CsRb<sub>2</sub>BiF<sub>6</sub> (#146)
functional: DFT-LDA
remark: doubtful: it includes the strain energy of another functional's geometry
enthalpy of formation: -2.8 eV/atom

Cd3ZnSeTe3 (R3m)
functional: PET-OMAD-S (machine-learned potential)
enthalpy of formation: -0.4 eV/atom

Cs<sub>3</sub>RbCu<sub>2</sub>P<sub>2</sub> (#6), -3.6% biaxial strain in (100), no Poisson relaxation
functional: r2SCAN meta-GGA
lowest optical phonon frequency at Γ (imaginary shown as negative): 44.56 cm⁻¹

ZrV<sub>2</sub>N<sub>3</sub> (#129)
functional: r2SCAN+SOC
atomic volume: 10 A^3/atom

Sc<sub>2</sub>N (#166)
functional: r2SCAN meta-GGA
atomic volume: 16 A^3/atom

Ba<sub>3</sub>Sr<sub>3</sub>B<sub>2</sub>P<sub>2</sub>O<sub>6</sub> (#187)
functional: PBEsol+D3(BJ)
remark: doubtful: it includes the strain energy of another functional's geometry
enthalpy of formation: -2.4 eV/atom

TaS2H (R3m)
functional: r2SCAN+D3(BJ)
calculated minimum direct band gap: 2.464 eV

Zr<sub>2</sub>PdN (#194)
functional: vdW-DF-cx
remark: doubtful: it includes the strain energy of another functional's geometry
enthalpy of formation: -1.3 eV/atom